Calculated properties

Calculations on HfTa2W2C5 [P63/mmc, hexagonal] with r²SCAN yield an E_f of -0.43 eV per atom. Calculations on YMn2AsF4 [Pmm2, orthorhombic] with r2SCAN+U yield an E_f of -2.49 eV per atom. With GGA-PBE, we obtain for FeCoAs [Pnma, orthorhombic] an E_f of -0.13 eV per atom. Calculations on MnFe3B4 [Pm, monoclinic] with GGA-PBE yield an E_f of -0.41 eV per atom.